| Crystal | Case | Functional | Remark | Result |
|---|---|---|---|---|
| otherwise adsorbate-free Si(001)(2×1) | band of the Ge-Cl stretch of Cl bonded to Ge (one mode per cell) at the reacting site before the step H* + Cl* → HCl(g) (at the two atoms of one dimer (Si-H and Ge-Cl)), 2.4 nm² cell | r2SCAN+rVV10 | - | ω_harm 382 cm-1; harmonic frequency with H replaced by D 381 cm-1 |
| α-cristobalite SiO2(101) with 4.9 single silanols per nm² | band of the bend of OH bonded to Si (3 modes per cell) at the reacting site before the step O-HfCl3* + N2H4 → O-HfCl2(NHNH2)* + HCl (earlier: HfCl4 binds at O-H and loses Cl as HCl), 1.6 nm² cell | rev-vdW-DF2 | such values missed their lab check in r2SCAN+rVV10 | mean harmonic wavenumber weighted by IR intensity 870 cm-1 |